DFT results

compound & case & method & remark & result \\
\hline
amorphous oxide of In and Ga in the atomic ratio 2:1 & O atom (bonded to 3 In; 3.30 Å from the defect) at an O vacancy holding one H (charge -1; as H on metal; the missing O was bonded to 4 In; nearest metals In at 2.0 Å, In at 2.2 Å, In at 2.4 Å, In at 2.6 Å and Ga at 3.4 Å) & r²SCAN & not checked against measurements; a learned potential made the glass; it may ionize in a larger cell; metals trap two of the electrons, and in HSE06 such forms are almost never as stable as charge +1; includes a lasting rearrangement of the glass; without the cell's charged background, about 0.2 eV higher per unit of positive charge; with the core hole its sign may differ & initial-state O 1s binding-energy shift (relative to its element's mean in the defect-free film) -0.10 eV; initial-state O 1s binding-energy shift (relative to the same atom without the defect) 0.00 eV \\
low-density non-crystalline InGaZnO$_{4}$ (mass density 5.24 g/cm³) & O atom (neighbours Ga at 1.84 Å (which has 4 O), Zn at 1.91 Å (4 O), Zn at 1.97 Å (5 O), In at 2.63 Å (4 O); H at 2.05 Å; 2.05 Å from the defect) at an O vacancy with one H 3.1 Å away (charge -1; as H on metal; the missing O was bonded to 1 In, 2 Ga and 1 Zn; the metals nearest to the vacant site are Zn at 1.6 Å, In at 2.0 Å, Ga at 2.3 Å, In at 3.2 Å and Ga at 3.4 Å) & r²SCAN & not checked against measurements; a learned potential made the glass; it may ionize in a larger cell; metals trap two of the electrons, and in HSE06 such forms are almost never as stable as charge +1; without the cell's charged background, about 0.2 eV higher per unit of positive charge; with the core hole its sign may differ & initial-state O 1s binding-energy shift (relative to its element's mean in the defect-free film) -0.36 eV; initial-state O 1s binding-energy shift (relative to the same atom without the defect) -1.07 eV \\
amorphous indium gallium zinc oxide with an atomic ratio of In:Ga:Zn = 3:1:1 & O atom (bonded to 2 In and 1 Ga; 3.37 Å from the defect) at an O vacancy (charge 0; the missing O was bonded to 2 In and 2 Zn; nearest metals Zn at 1.6 Å, Zn at 1.8 Å, In at 1.8 Å, In at 2.5 Å and Zn at 3.7 Å) & r²SCAN & not checked against measurements; a learned potential made the glass; with the core hole its sign may differ & initial-state O 1s binding-energy shift (relative to its element's mean in the defect-free film) 0.08 eV; initial-state O 1s binding-energy shift (relative to the same atom without the defect) -0.14 eV \\
amorphous Ga$_{2}$O$_{3}$ (a-Ga$_{2}$O$_{3}$) & O atom (neighbours Ga at 1.81 Å (which has 4 O), Ga at 1.89 Å (5 O), Ga at 1.94 Å (5 O)), quenched, defect-free, sample ID 5 & r²SCAN & not checked against measurements; a learned potential made the glass & initial-state O 1s binding-energy shift (relative to its element's mean in the defect-free film) -0.73 eV \\
amorphous oxide of Ga and Zn in the atomic ratio 2:1 & O atom (bonded to 2 Ga and 1 Zn; 3.92 Å from the defect) at interstitial H (charge -1; as a hydroxyl; nearest metals Ga at 2.5 Å, Zn at 2.5 Å, Zn at 2.5 Å, Ga at 3.0 Å and Ga at 3.0 Å) & r²SCAN & not checked against measurements; a learned potential made the glass; metals trap two of the electrons; includes a lasting rearrangement of the glass; without the cell's charged background, about 0.2 eV higher per unit of positive charge; with the core hole its sign may differ & initial-state O 1s binding-energy shift (relative to its element's mean in the defect-free film) 0.14 eV; initial-state O 1s binding-energy shift (relative to the same atom without the defect) 0.09 eV \\
amorphous indium gallium zinc oxide with an atomic ratio of In:Ga:Zn = 3:1:2 & O atom (bonded to 3 In and 1 Ga; 2.83 Å from the defect) at an O vacancy holding two H (charge 0; as two H on metals; the missing O was bonded to 1 In and 2 Zn; nearest metals Zn at 2.0 Å, In at 2.0 Å, Zn at 2.3 Å, In at 3.2 Å and Ga at 3.5 Å) & r²SCAN & not checked against measurements; a learned potential made the glass; with the core hole its sign may differ & initial-state O 1s binding-energy shift (relative to its element's mean in the defect-free film) 0.42 eV; initial-state O 1s binding-energy shift (relative to the same atom without the defect) 0.01 eV \\
amorphous oxide of In and Zn in the atomic ratio 2:1 & O atom (bonded to 1 In and 3 Zn; 3.88 Å from the defect) at interstitial H (charge -1; as a hydroxyl; nearest metals Zn at 2.4 Å, Zn at 2.6 Å, In at 2.7 Å, In at 2.8 Å and In at 2.8 Å) & r²SCAN & not checked against measurements; a learned potential made the glass; it may ionize in a larger cell; metals trap two of the electrons, and in HSE06 such forms are almost never as stable as charge +1; without the cell's charged background, about 0.2 eV higher per unit of positive charge; with the core hole its sign may differ & initial-state O 1s binding-energy shift (relative to its element's mean in the defect-free film) -0.22 eV; initial-state O 1s binding-energy shift (relative to the same atom without the defect) 0.12 eV \\
amorphous oxide of In and Zn in the atomic ratio 5:1 & O atom (neighbours In at 2.12 Å (which has 5 O), In at 2.23 Å (6 O), In at 2.40 Å (6 O), In at 2.43 Å (6 O); 1.73 Å from the defect) at an O vacancy with one H 4.1 Å away (charge +1; as H on metal; the missing O was bonded to 4 In; the metals nearest to the vacant site are In at 2.2 Å, In at 2.3 Å, In at 2.5 Å, In at 2.7 Å and Zn at 2.9 Å) & r²SCAN & not checked against measurements; a learned potential made the glass; without the cell's charged background, about 0.2 eV higher per unit of positive charge; with the core hole its sign may differ & initial-state O 1s binding-energy shift (relative to its element's mean in the defect-free film) 0.37 eV; initial-state O 1s binding-energy shift (relative to the same atom without the defect) 0.51 eV \\
amorphous oxide of In and Ga in the atomic ratio 1:2 & O atom (bonded to 1 In and 2 Ga; 3.34 Å from the defect) at interstitial H (charge -1; as H on metal; nearest metals Ga at 1.5 Å, Ga at 2.5 Å, Ga at 3.0 Å, Ga at 3.1 Å and Ga at 3.3 Å) & r²SCAN & not checked against measurements; a learned potential made the glass; usually not the lowest form at this charge; without the cell's charged background, about 0.2 eV higher per unit of positive charge; with the core hole its sign may differ & initial-state O 1s binding-energy shift (relative to its element's mean in the defect-free film) 0.29 eV; initial-state O 1s binding-energy shift (relative to the same atom without the defect) 0.10 eV \\
amorphous oxide of In and Zn in the atomic ratio 1:2 & O atom (bonded to 3 In and 1 Zn; 2.49 Å from the defect) at interstitial H (charge -1; as H on metal; nearest metals Zn at 1.8 Å, In at 1.9 Å, In at 2.3 Å, Zn at 2.8 Å and Zn at 3.2 Å) & r²SCAN & not checked against measurements; a learned potential made the glass; usually not the lowest form at this charge; includes a lasting rearrangement of the glass; without the cell's charged background, about 0.2 eV higher per unit of positive charge; with the core hole its sign may differ & initial-state O 1s binding-energy shift (relative to its element's mean in the defect-free film) -0.43 eV; initial-state O 1s binding-energy shift (relative to the same atom without the defect) -0.02 eV \\
amorphous oxide of In and Ga in the atomic ratio 1:5 & O atom (of a hydroxyl; neighbours Ga at 1.89 Å (which has 4 O), Ga at 1.91 Å (5 O); H at 0.972 Å; 0.97 Å from the defect) at interstitial H (charge -1; as a hydroxyl; nearest metals Ga at 2.5 Å, Ga at 2.6 Å, Ga at 2.8 Å, Ga at 3.0 Å and Ga at 3.2 Å) & r²SCAN & not checked against measurements; a learned potential made the glass; metals trap two of the electrons, and in HSE06 such forms are almost never as stable as charge +1; includes a lasting rearrangement of the glass; without the cell's charged background, about 0.2 eV higher per unit of positive charge; with the core hole its sign may differ & initial-state O 1s binding-energy shift (relative to its element's mean in the defect-free film) 1.26 eV; initial-state O 1s binding-energy shift (relative to the same atom without the defect) 0.98 eV \\
amorphous indium gallium zinc oxide with an atomic ratio of In:Ga:Zn = 2:3:1 & O atom (bonded to 1 In and 3 Ga; 3.67 Å from the defect) at an O vacancy (charge +2; the missing O was bonded to 2 In, 1 Ga and 1 Zn; nearest metals In at 2.1 Å, Ga at 2.2 Å, In at 2.3 Å, Zn at 2.6 Å and In at 3.2 Å) & r²SCAN & not checked against measurements; a learned potential made the glass; without the cell's charged background, about 0.2 eV higher per unit of positive charge; with the core hole its sign may differ & initial-state O 1s binding-energy shift (relative to its element's mean in the defect-free film) 0.38 eV; initial-state O 1s binding-energy shift (relative to the same atom without the defect) -0.11 eV \\
amorphous oxide of In and Ga in the atomic ratio 1:1 & O atom (bonded to 1 In and 2 Ga; 2.88 Å from the defect) at interstitial H (charge -1; as a hydroxyl; nearest metals In at 2.5 Å, In at 2.5 Å, In at 2.6 Å, In at 2.8 Å and Ga at 3.0 Å) & r²SCAN & not checked against measurements; a learned potential made the glass; metals trap two of the electrons, and in HSE06 such forms are almost never as stable as charge +1; includes a lasting rearrangement of the glass; without the cell's charged background, about 0.2 eV higher per unit of positive charge; with the core hole its sign may differ & initial-state O 1s binding-energy shift (relative to its element's mean in the defect-free film) -0.32 eV; initial-state O 1s binding-energy shift (relative to the same atom without the defect) -0.29 eV \\
amorphous indium gallium zinc oxide with an atomic ratio of In:Ga:Zn = 1:1:2 & O atom (bonded to 2 In and 2 Zn; 3.86 Å from the defect) at interstitial H (charge -1; as a hydroxyl; nearest metals Zn at 2.4 Å, Zn at 2.5 Å, Zn at 2.6 Å, Zn at 2.7 Å and In at 2.8 Å) & r²SCAN & not checked against measurements; a learned potential made the glass; it may ionize in a larger cell; metals trap two of the electrons, and in HSE06 such forms are almost never as stable as charge +1; without the cell's charged background, about 0.2 eV higher per unit of positive charge; with the core hole its sign may differ & initial-state O 1s binding-energy shift (relative to its element's mean in the defect-free film) 0.16 eV; initial-state O 1s binding-energy shift (relative to the same atom without the defect) 0.04 eV \\
amorphous oxide of Ga and Zn in the atomic ratio 1:2 & O atom (bonded to 1 Ga and 2 Zn; 3.15 Å from the defect) at interstitial H (charge -1; as a hydroxyl; nearest metals Ga at 2.5 Å, Zn at 2.6 Å, Zn at 2.7 Å, Zn at 2.8 Å and Ga at 2.8 Å) & r²SCAN & not checked against measurements; a learned potential made the glass; metals trap two of the electrons, and in HSE06 such forms are almost never as stable as charge +1; without the cell's charged background, about 0.2 eV higher per unit of positive charge; with the core hole its sign may differ & initial-state O 1s binding-energy shift (relative to its element's mean in the defect-free film) -0.22 eV; initial-state O 1s binding-energy shift (relative to the same atom without the defect) 0.18 eV \\
amorphous In-Ga-Zn oxide (In:Ga:Zn = 1:4:1) & O atom (bonded to 3 Ga; to 3 Ga and 1 Zn without the defect; 2.40 Å from the defect) at an O vacancy (charge +2; the missing O was bonded to 3 Ga; nearest metals Ga at 1.6 Å, Ga at 2.3 Å, Ga at 3.0 Å, Ga at 3.2 Å and Ga at 3.3 Å) & r²SCAN & not checked against measurements; a learned potential made the glass; includes a lasting rearrangement of the glass; without the cell's charged background, about 0.2 eV higher per unit of positive charge; with the core hole its sign may differ & initial-state O 1s binding-energy shift (relative to its element's mean in the defect-free film) 0.67 eV; initial-state O 1s binding-energy shift (relative to the same atom without the defect) -0.07 eV \\